First-principles data

With r²SCAN, we obtain for an O atom (bonded to 1 In, 2 Ga and 1 Zn; 3.17 Å from the defect) at an O vacancy holding one H (charge +1; as H on metal; the missing O was bonded to 2 In and 2 Ga; nearest metals In at 2.0 Å, Ga at 2.3 Å, In at 2.3 Å, Ga at 2.4 Å and In at 2.9 Å) in amorphous oxide with a metal composition of In:Ga:Zn = 3:2:1 (remark: not checked against measurements; a learned potential made the glass; without the cell's charged background, about 0.2 eV higher per unit of positive charge; with the core hole its sign may differ) an initial-state ΔBE(O 1s) vs. the O mean in the defect-free film of -0.46 eV and an O 1s BE shift (initial state only, same atom, defective minus pristine) of 0.13 eV.
With binary-encounter-Bethe (BEB) theory on Hartree-Fock orbitals with an ωB97M-V threshold, we obtain for gaseous AlBr (name: aluminium monobromide) (remark: not checked against measurements) an electron-impact total ionization cross section (TICS) at 70 eV of 7.61 Å², an electron-impact total ionization cross section (TICS) at 100 eV of 6.88 Å², an electron-impact total ionization cross section (TICS) at 200 eV of 4.93 Å², an electron-impact total ionization cross section (TICS) at 500 eV of 2.67 Å² and an electron-impact total ionization cross section (TICS) at 1000 eV of 1.57 Å².
With ωB97M-V//PBE0-D3(BJ), we obtain for the gas-phase reaction Al(CH3CH(CH3)O)Cl2 → Al(CH3)Cl2 + CH3CHO (remark: this method missed its lab check on main-group barriers; the saddle lies below the separated products) a single-step activation enthalpy at 298 K of 141.8 kJ/mol.
With PBEsol (partly with r²SCAN force constants) + T-matrix and Boltzmann transport, we obtain for Ni on Al's site in α-Al2O3 in R-3c (charge +1, no free-carrier scattering, 1e20 defects/cm³) (remark: the same calculation in r2SCAN missed its lab check on dopants that give free carriers) a mean inverse phonon lifetime at 2 THz from the defect mass difference alone of 0.12 ns⁻¹, a mean inverse phonon lifetime at 3 THz from the defect mass difference alone of 0.80 ns⁻¹, a mean inverse phonon lifetime at 4 THz from the defect mass difference alone of 3.7 ns⁻¹, a mean inverse phonon lifetime at 6 THz from the defect mass difference alone of 64 ns⁻¹, a mean inverse phonon lifetime at 8 THz from the defect mass difference alone of 70 ns⁻¹ and a mean inverse phonon lifetime at 12 THz from the defect mass difference alone of 31 ns⁻¹.
Calculations on a C atom (bonded to 3 Si at 1.79 to 1.81 Å; 0.0 Å from the defect's centre; 0.8 Å into the 4H-SiC from the interface) at a C dangling bond (backed by three Si) (charge -1; 0.8 Å into the 4H-SiC from the interface) in a stack of SiO2 layer on the 4H-SiC(11-20) surface with PBEsol ΔSCF on HSE06 geometries (remark: atoms' shifts narrowly missed their lab check; one small model of the interface) yield a C 1s chemical shift relative to the same atom in the absence of the defect of -2.15 eV, a C 1s chemical shift due to initial-state effects, relative to the same atom in the defect-free system of -1.74 eV and a final-state (screening) contribution to the C 1s binding energy shift relative to the same atom in the defect-free structure of -0.41 eV.
Calculations on an ordered monolayer of the alcohol C18H38O (R-OH → RO* + H*, R = octadecyl, H* on a surface anion) on clean monoclinic ZrO2(-111) (areal density 2.25 nm⁻², 1-molecule supercell) with optB88-vdW on rev-vdW-DF2 geometries (remark: this kind of calculation missed its lab check; such changes were mostly too negative) yield a coating-induced work function change Δφ from the vacuum level shift under flat-band conditions of -0.54 eV.
With CCSD(T)//ωB97X-D3(BJ), we obtain for the gas-phase dissociation CrO2HEt → CrO2H + C2H5 (remark: not checked against measurements; some of this molecule's thresholds have a large triples correction) a BDE at 0 K of 2.77 eV.
With RPBE//rev-vdW-DF2, we obtain for SiH2I* dissociation to SiHI* + H* on the NiSi(111) surface exposing both Ni and Si an activation barrier relative to the adsorbed reactant of 0.66 eV.
Calculations on the gas-phase dissociative ionization e⁻ + InMeBr → InBr⁺ + CH3 + 2 e⁻ with PBE0-D3(BJ)//ωB97X-D3(BJ) (remark: not checked against measurements) yield a thermodynamic threshold energy at 0 K of 9.79 eV.
With harmonic transition-state theory on optB88-vdW//rev-vdW-DF2, we obtain for the reaction CH2CNHCH2* → CH2CNHCH* + H* on Co(0001) (remark: the same calculation in rev-vdW-DF2 missed its lab check on barriers) a lg(k_fwd/s⁻¹) at 200 °C of 9.4, a lg(k_fwd/s⁻¹) at 300 °C of 10.1, a lg(k_fwd/s⁻¹) at 400 °C of 10.6 and a log10 of the reverse reaction rate per site in s⁻¹ at unit coverages and 300 °C of 8.6.
With PBEsol ΔSCF on r²SCAN+rVV10 geometries, we obtain for a Cl atom (bonded to 3 Mo of the surface) of reacted MoCl5 (split into Cl4Mo (on Mo and O) and Cl (on Mo)) on p(2×1)-O/Mo(110) (0.5 ML, threefold hollow) (surface coverage 0.89 nm⁻²) (remark: not checked against measurements; other products may be lower) a Cl 2p3/2 core-electron binding energy shift (ΔCEBE) relative to Cl bound to H in an isolated HCl molecule once the adsorbate-free substrate's work function is added of -3.24 eV.
Calculations on the reaction O-H* + SiMe(NMe2)3 → O-SiMe(NMe2)2* + HNMe2 (SiMe(NMe2)3 = tris(dimethylamino)(methyl)silane) on amorphous HfO2 with 6.7 OH/nm² (supercell area 1.19 nm², p_gas = 10 Pa) with transition-state theory on optB88-vdW//r²SCAN+rVV10 (remark: r2SCAN+rVV10 missed its lab check on sticking probabilities; one patch of a glass that a learned potential made) yield a log10 of the net rate per site in s⁻¹ at 150 °C, ignoring competing reactions of -2.9, a log10 of the net rate per site in s⁻¹ at 250 °C, ignoring competing reactions of -3.1, a log10 of the net rate per site in s⁻¹ at 350 °C, ignoring competing reactions of -3.3 and a log10 of the net rate per site in s⁻¹ at 450 °C, ignoring competing reactions of -3.4.
With r²SCAN ΔSCF on HSE06 geometries, we obtain for an N atom (bonded to 2 Si at 1.61 to 1.64 Å with an angle of 142°; 2.7 Å from the defect's centre; 3.5 Å into the amorphous Si3N4 from the interface at the Ga face (0001) of GaN) at an N vacancy (charge 0; spin moment 1 μB; 5.1 Å into the amorphous Si3N4 from the interface at the Ga face (0001) of GaN) in a stack of polar-oriented GaN with Si3N4 overlayers (remark: atoms' shifts narrowly missed their lab check; one small model of the interface; the mean of any spin-split line; includes a wider rearrangement of the stack; atoms move off their sites; includes this model's interface dipole) a N 1s binding energy minus its average over interior sites of the GaN without the defect of -1.82 eV.
With B2GP-PLYP-D3(BJ)//ωB97X-D3(BJ), we obtain for the gas-phase ion-pair formation e⁻ + SiMe2(nBu) → SiMe(nBu)⁺ + CH3⁻ + e⁻ (remark: not checked against measurements) a thermodynamic threshold energy at 0 K of 9.80 eV.
Calculations on Mg_Al in rhombohedral LaAlO3 in R-3c (most stable configuration of each charge state) with HSEsol (remark: rough, as the host's stress is far from linear; the supercell may bias an open shell's anisotropy; not checked against measurements) yield a P_min (q = +1, EF at VBM), lowest principal value of the elastic dipole tensor Pij (P > 0 for expansion) of 3.0 eV, an intermediate principal value of the elastic dipole tensor (positive = expansive) for charge state +1, Fermi level at the VBM of 11.0 eV and a highest principal component of the elastic dipole tensor, P_max (charge state +1, Fermi level at the valence band maximum, positive for expansion of the host) of 17.5 eV.
With CCSD(T)//ωB97X-D3(BJ), we obtain for gaseous ZrF2Cl2 (name: dichlorodifluorozirconium) a VIE of 12.30 eV.
With r²SCAN, we obtain for interstitially incorporated Zn in amorphous SiO2 (EF at midgap) (remark: not checked against measurements; a learned potential made the glass; no lower charge was tried) a stable charge state q of 0.00 e.
With optB88-vdW//rev-vdW-DF2, we obtain for *SiH2CH3 → *SiHCH3 + *H on C54-TiSi2(111) (Si-terminated) (remark: not checked against measurements) a surface reaction energy ΔE, each adsorbate in its own cell of -0.11 eV.
Calculations on the aqueous-phase reaction between HCl and W(O)2(OH)(OW(O)2(OH)) producing W(O)2Cl(OH) and W(O)2(OH)2 (undissociated solutes at 1 mol L⁻¹ in pure water, no explicit solvent molecules) with r²SCAN-D4/SMD//B3LYP-D4 (remark: checked against only a few measurements) yield a Gibbs free energy change for the reaction at 25 °C of -5.7 kJ/mol.
With r²SCAN+rVV10, we obtain for a Si atom (in SiH3; bonded to 3 H, and to Si of the surface) of reacted Si2H6 (split into ClH3Si (with Cl from the slab, with no bond to the surface) and SiH3 (on Si)) on Cl/Si(100)-(2×1) (1 ML, one Cl per dimer atom) (surface coverage 0.85 nm⁻²) (remark: other products may be lower) an internuclear distance of the silicon-hydrogen bond of 1.48 Å, a d(Si–Si) to the surface of 2.36 Å and a Δz above the uppermost heavy atom of the adsorbate-free surface of 0.3 Å.
Calculations on the (Li_Ga–V_N) defect complex in wurtzite GaN in P63mc (net magnetization 0 μB (q = +1), 1 μB (q = 0)) with DD-r²SCAN (remark: one charge is never the lowest (negative U); such values missed their lab check) yield an emission linewidth at 0 K for electron capture by the +1 charge state of 0.42 eV and an emission linewidth at 0 K for hole capture by the 0 charge state of 0.39 eV.
With rev-vdW-DF2, we obtain for adsorbed cyclo[CCHCHCHCH] on the Al-terminated Al3Ta(110) surface (remark: this method missed its lab check) a formation energy w.r.t. CH4(g) + H2(g) of 5.75 eV.
Calculations on an In atom (bonded to 6 O at 2.08 to 2.26 Å) in InGaZnO4 (amorphous, low density, 5.24 g/cm³) (defect-free, melt-quenched sample 6) with r²SCAN with semicore states (remark: such values missed their lab check, which had only other elements; a learned potential made the glass) yield a QCC C_Q for In-115 of -224 MHz.
Calculations on the reaction Al(CH3CH(CH2)CH3)(Cp)* → Al(Cp)* + CH3CH(CH2)CH3* on Al-terminated θ-CuAl2(001) with harmonic transition-state theory on r²SCAN+rVV10//rev-vdW-DF2 (remark: the same calculation in rev-vdW-DF2 missed its lab check on barriers; a bond is so stretched that an adsorbate may be little more than its pieces; the path may not begin at the reactant's pose) yield a lg(k_fwd/s⁻¹) at 200 °C of 8.1, a lg(k_fwd/s⁻¹) at 300 °C of 9.2 and a lg(k_fwd/s⁻¹) at 400 °C of 9.9.